First-principles data

Calculations on In1 Ti2 V1 (space group P42/mmc, No. 131) with DFT (PBE) yield a crystallographic density D_x of 6.25 g/cc, a decomposition energy ΔE_d (compound minus competing phases) of 91 meV/atom, a crystal binding energy relative to isolated atoms of 4.58 eV per atom and an electronic DOS g(E_F) of 1.35 per eV per atom.